Computed values

compound & space group & system & method & remark & result \\
\hline
Au-Tl compound AuTl$_2$ & I4/mcm & (101) surface plane, 11.1 Å thick film & GGA-PBEsol & - & mean nearest-neighbour distance 2.897 Å; separation of the film's two opposite outermost atomic planes 9.835 Å; min. internuclear distance 2.792 Å \\
Sn2GeSi & R-3m & - & GGA-PBEsol & - & formation energy per atom 0.13 eV per atom \\
BaZnOS & Cmcm & (100) surface, 9.8 Å film & revTPSS & - & calculated min. direct gap 2.253 eV \\
rock-salt yttrium monosulfide & - & neutral V$_\text{S}$, calculated in a cell of 32 atoms & GGA-PBE & - & mean density of states in a window of roughly ±0.4 eV centred on E$_F$ 0.487 states/eV per atom \\
SiO$_2$ (silica) & - & (110) slab, approximately 12 Å thick, with S on the outermost O sites & r²SCAN & - & electron affinity (EA) 3.86 eV \\
C (carbon) & - & O$_\text{C}$ in a sheet, on 1 of 32 sublattice sites & r²SCAN & - & electron affinity (EA) 3.49 eV \\
zirconium niobium carbide ZrNbC$_2$ & R$\bar{3}$m & neutral V$_\text{Nb}$, vs. pure elements, 28 atoms/cell & LAK & doubtful: it includes the strain energy of another functional's geometry & E$_f$ 6.43 eV \\
Al$_2$CO (aluminum monoxycarbide) & P$\bar{6}$m2 & neutral V$_\text{O}$, calculated in a cell of 32 atoms & HSE & - & calculated max. energy gap near E$_F$ 2.143 eV; calculated energy separation between the highest filled and lowest empty states 2.143 eV \\
MoCo2B4 & - & (001) film, about 12 Å thick, with Mn for the outermost Co & GGA-PBEsol & - & mean density of states in a window of roughly ±0.2 eV centred on E$_F$ 0.417 states/eV per atom; spin polarization ratio near the Fermi energy 7.61 %; largest local spin magnetic moment μ$_{spin}$ 1.072 μB \\
tantalum niobium carbide TaNb$_2$C$_3$ & P$\bar{3}$m1 & Mo$_\text{Nb}$, on 1 of 8 sublattice sites & BLYP & - & mean density of states in a window of roughly ±0.4 eV centred on E$_F$ 0.352 states/eV per atom \\
As2Te3 & C2/m & sheet, 1 layer & HSE & - & electron affinity (EA) 4.04 eV \\
ordered HfGe$_{0.5}$Si$_{0.5}$O$_4$ & I$\bar{4}$ & - & B3LYP & - & calculated E$_g$ 6.74 eV \\
Ca2Ti2O5S & Amm2 & - & GGA-PBE & - & volume per atom 14.4 A^3/atom \\
MgCdSe2 & P3m1 & (11-20) surface, 8.6 Å film & HSEsol & - & ionization energy 6.75 eV \\
B4SbP3 & P-43m & - & PBE+D4 & - & calculated E$_g$ 0.94 eV \\
ordered Cd$_{0.75}$Zn$_{0.25}$Se & P3m1 & As$_\text{Se}$ (site 1 of 4), 6.25% As-doped & GGA-PBE & doubtful: the moment doesn't fit the electron count, so bands are partly filled on this k-mesh & M$_{tot}$ per cell 0.555 μB; largest local spin magnetic moment μ$_{spin}$ 0.313 μB \\